Simulation summary

Task: estimate the GGA-PBE result for Sr₂TiSnO₆ (space group P4/mmm).
Answer: computed energy band gap 1.91 eV